Computed values

## rock salt yttrium arsenide, gap: HSE06, wavelength: 193, period: 100, width: 30, height: 150
PBEsol, with independent particles results
film refractive index at 193 nm: 1.68
film extinction coefficient at 193 nm: 2.14

## Sc4O [Cmm2], gap: HSE06, wavelength: 193, period: 100, width: 30, height: 150
r2SCAN, with independent particles results
film refractive index at 193 nm: 1.56
film extinction coefficient at 193 nm: 1.42

## tetragonal Pr4SnBi2 [No. 122], gap: HSE06, wavelength: 193, period: 100, width: 30, height: 150
r2SCAN+rVV10, with independent particles results
film refractive index at 193 nm: 1.07
film extinction coefficient at 193 nm: 2.31